Simulation summary

We ran r2SCAN on S substituting for Al at the coincidence interface of Al-terminated θ-CuAl2(001) with Ti(0001) (substituting for Al 0.5 Å from the interface plane, towards the Ti, one solute atom per 1.08 nm², matched at 3:15 surface cells, rotated by 15°, Ti strained by 0.1% and -3.6%) (remark: not checked against measurements; an idealized interface, with no sites tried inside the Ti; the partner has distorted; a lower, rearranged form isn't counted; the host has moments that may be an artifact; the interface was relaxed in a higher electronic state; the solute relaxes over 1 Å off that site) and found that its solute segregation energy, referenced to a substitutional site in bulk CuAl2 (negative values favour segregation) is -1.77 eV.